Simulation summary

ScZrFeSi2 (C2/m, no. 12) by MACE-MPA-0 (machine-learned potential) => Voigt–Reuss–Hill shear modulus 78.67 GPa, Young's modulus (Voigt–Reuss–Hill average) 196.7 GPa, ω_max(Γ) of the simulation cell 401.5 1/cm, Voigt-Reuss-Hill Poisson ratio ν_VRH 0.250, longitudinal sound velocity v_l (polycrystalline) 6.765 km/s, transverse wave speed c_T in a polycrystalline solid 3.905 km/s
In5AlAs4Sb2 (Pm, no. 6) by PET-OMAD-S (machine-learned potential) => Voigt–Reuss–Hill shear modulus 23.65 GPa, Young's modulus (Voigt–Reuss–Hill average) 61.37 GPa, ω_max(Γ) of the simulation cell 335.8 1/cm, Voigt-Reuss-Hill Poisson ratio ν_VRH 0.297, hardness (Vickers, empirical estimate) 3.572 GPa, longitudinal sound velocity v_l (polycrystalline) 3.899 km/s
Pd4CuIn (C2/m, no. 12) by PET-MAD-S 1.6 (machine-learned potential) => Voigt–Reuss–Hill shear modulus 41.54 GPa, Young's modulus (Voigt–Reuss–Hill average) 113.5 GPa, Voigt-Reuss-Hill Poisson ratio ν_VRH 0.366, longitudinal sound velocity v_l (polycrystalline) 4.223 km/s, transverse wave speed c_T in a polycrystalline solid 1.942 km/s, θ_D^el 263.1 K
CaIrAl3Ga3 (P4mm, no. 99) by SevenNet-0 (machine-learned potential) => Voigt–Reuss–Hill shear modulus 16.31 GPa, Young's modulus (Voigt–Reuss–Hill average) 45.77 GPa, ω_max(Γ) of the simulation cell 325.9 1/cm, energy of mixing ΔE_mix (reference states: CaIrGa6 and CaIrAl6, both in space group P4/mmm) -31.85 meV per atom, Voigt-Reuss-Hill Poisson ratio ν_VRH 0.403, longitudinal sound velocity v_l (polycrystalline) 4.217 km/s
K2CdGeSeS3 (Cm, no. 8) by PET-OMat-S (machine-learned potential) => Voigt–Reuss–Hill shear modulus 10.76 GPa, Young's modulus (Voigt–Reuss–Hill average) 27.72 GPa, ω_max(Γ) of the simulation cell 351.5 1/cm, energy of mixing ΔE_mix (reference states: K2CdGeSe4 and K2CdGeS4, both in space group I-42m) 3.212 meV per atom, Voigt-Reuss-Hill Poisson ratio ν_VRH 0.288, longitudinal sound velocity v_l (polycrystalline) 3.254 km/s
Sc4ZrAg (P4/mmm, no. 123) by PET-OMat-S (machine-learned potential) => Voigt–Reuss–Hill shear modulus 26.15 GPa, Young's modulus (Voigt–Reuss–Hill average) 68.94 GPa, elastic modulus C11 96.28 GPa, elastic modulus C12 37.22 GPa, elastic modulus C13 54.58 GPa, elastic modulus C33 83.38 GPa
Ba2SrCaP2O (Immm, no. 71) by SevenNet-0 (machine-learned potential) => Voigt–Reuss–Hill shear modulus 21.49 GPa, Young's modulus (Voigt–Reuss–Hill average) 55.92 GPa, ω_max(Γ) of the simulation cell 309.1 1/cm, energy of mixing ΔE_mix (reference states: Ba2Sr2P2O and Ba2Ca2P2O, both in space group I4/mmm) 10.64 meV per atom, Voigt-Reuss-Hill Poisson ratio ν_VRH 0.301, longitudinal sound velocity v_l (polycrystalline) 4.255 km/s
Sc4NbCo5 (P4/mmm, no. 123) by PET-OMat-S (machine-learned potential) => Voigt–Reuss–Hill shear modulus 53.82 GPa, Young's modulus (Voigt–Reuss–Hill average) 140.0 GPa, elastic modulus C11 189.7 GPa, elastic modulus C12 86.23 GPa, elastic modulus C13 79.97 GPa, elastic modulus C33 181.7 GPa